Calculated properties

compound & space group & case & theory & remark & result \\
\hline
Mo & Im-3m & free-standing 1.71 nm diameter [110] nanowire, 65 atoms per repeat & r²SCAN & - & average bond length change upon relaxation from the ideal cut -1.4 %; greatest width of the nanowire between atomic centres 15.9 angstrom \\
O vacancy in the vicinity of the a-Al$_{2}$O$_{3}$/a-HfO$_{2}$ interface & - & 0.1 Å into the amorphous Al2O3 from interface 1, total charge 0, reaction: the O vacancy + H2 → 2 H on its cations & r2SCAN+rVV10 & one path at one site in one model; not checked against measurements & ΔE$_{rxn}$ -1.17 eV \\